Simulation summary

In the lab, CuGaTe2 (I-42d) shows a band gap of 1.18 eV (chalcopyrite). According to optB88-vdW, chalcopyrite CuGaTe2 (space group I-42d) (remark: doubtful: the gap is so narrow that the bands may be crossed or inverted) has a computed band gap of 0.08 eV. According to HISS, Co2Ge2Si (space group P-3m1) (remark: without LO-TO splitting) has a top optical phonon of 328 cm-1.